Fe [Im3̄m], B interstitial, ferromagnetic, B₂H₆ and H₂ partial pressures of 1 bar each, assuming no compound formation | r²SCAN on rescaled RPBE geometries (remark: the same calculation in RPBE missed its lab check on heats of solution; this functional tends to overestimate metals' moments; beyond the dilute limit, so only a formal value) | log10 of the boron solubility (atoms per host atom) at 400 °C 0.7 | log10 of the boron solubility (atoms per host atom) at 800 °C 2.7